Computed values

| crystal | symmetry | case | method | remark | result | measured |
|---|---|---|---|---|---|---|
| NiC4N2H8O4 | C2/m | Cl substituting for O, 1 in 8 | HSE | - | calculated maximum gap around the Fermi energy 2.222 eV; calculated occupied-unoccupied gap 2.222 eV; M_tot per cell 5 μ_B; largest on-site spin moment 1.703 μ_B | - |
| (010) ordered Mg₀.₂₅Zn₀.₇₅S₀.₂₅Se₀.₇₅ surface | Cm, No. 8 | d_slab = 10.0 Å | r2SCAN+D4 | - | calculated band gap 2.8 eV | - |
| Li₁₀N₃Br | P6̄m2, No. 187 | - | HSE | - | calculated maximum gap around the Fermi energy 2.513 eV; calculated occupied-unoccupied gap 2.513 eV | - |
| Ir₆NiGa₅ | - | film, in (001) orientation,, thickness ≈ 13 Å, indexed as {110} in the underlying cubic cell, In substituted for the outermost Ga | GGA-PBEsol | - | electronic density of states near the Fermi level (within about 0.2 eV) 0.604 states/eV per atom; spin polarisation near the Fermi level -4.18 %; largest on-site spin moment 0.361 μ_B | - |
| NbS₂ | - | P_S in a sheet, 1-in-24 replacement | LDA | doubtful | work function Φ 5.5 eV | - |
| (010) Sc₄CN surface | C2/m, No. 12 | d_slab = 8.1 Å | HSE | - | calculated band gap 0.0 eV | - |
| USeTe | Pnma, No. 62 | - | LDA | doubtful: it includes the strain energy of another functional's geometry | heat of formation -0.8 eV/atom | - |
| (110) Y₂RuCo surface | Fm3̄m, No. 225 | d_slab = 14.1 Å | LDA | - | electronic density of states near the Fermi level (within about 0.2 eV) 0.955 states/eV per atom | - |
| (001) LaCoGe₂ surface | Cmcm, No. 63 | d_slab = 12.6 Å | r²SCAN | - | surface energy σ 1.2 J m-2 | - |
| (112̄0) MgLa₂MnO₆ surface | R3̄, No. 148 | d_slab = 11.0 Å | r²SCAN | - | ionization energy 6.0 eV | - |
| TeSe₂ | R3̄m, No. 166 | freestanding sheet, 3-layer slab | HSE06+D3 | - | EA 5.1 eV | - |
| Ta₅Nb₂N₇ | P6̄m2, No. 187 | vanadium incorporated on the niobium sublattice, x_V = 12.5% | HSE | - | calculated occupied-unoccupied gap 0.000 eV | - |
| stannite Cu₂ZnSiTe₄ | - | Hg_Cu, x_Hg = 25% | HSE | - | calculated maximum gap around the Fermi energy 0.719 eV; calculated occupied-unoccupied gap 0.000 eV | undoped Cu2ZnSiTe4 (tetragonal, I-42m): band gap 1.47 eV |
| CaAu5GaGe | Imm2 | - | r2SCAN-L | doubtful: it includes the strain energy of another functional's geometry | mixing energy relative to CaAu₅Ga₂ and CaAu₅Ge₂ in the Immm structure 1.799 meV per atom | - |
| Sc₃InGa₂N₆ | Amm2, No. 38 | In_Sc⁰ (site 3 of 3), 24-atom supercell | LDA | - | calculated maximum gap around the Fermi energy 0.746 eV; calculated occupied-unoccupied gap 0.746 eV | - |
| La₄Si₂Sb | I4̄2d, No. 122 | Ni_Si, 1-in-8 replacement | r²SCAN | - | ΔE_sub 1.7 eV | - |